ordered Sn0.5Si0.5O2 in #82 by DFT (PBEsol) (remark: without LO-TO splitting) -> highest Γ-point phonon frequency 938 cm^-1
Cu4Si in #87, +2.25% strain along [001], no Poisson relaxation by PET-MAD-S 1.6 (machine-learned potential) (remark: without LO-TO splitting) -> highest Γ-point phonon frequency 267 cm^-1
Mg2WAu3 in #123 by SOGGA (remark: without LO-TO splitting) -> highest Γ-point phonon frequency 264 cm^-1
NiInSn in #139 by DFT (PBEsol) (remark: without LO-TO splitting) -> highest Γ-point phonon frequency 187 cm^-1
MnWB4 in #71 by PET-OMat-S (machine-learned potential) (remark: without LO-TO splitting) -> highest Γ-point phonon frequency 859 cm^-1
alpha-TiAu, uniaxial strain ∥ [001]: +1.6% by HISS (remark: without LO-TO splitting) -> highest Γ-point phonon frequency 325 cm^-1
ordered Si0.4375Ge0.5625 in #156, uniaxial strain ∥ [0001]: +0.8% by Tersoff (force field) (remark: without LO-TO splitting) -> highest Γ-point phonon frequency 501 cm^-1
C3Si7 in #119 by DFT (PBEsol) (remark: without LO-TO splitting) -> highest Γ-point phonon frequency 800 cm^-1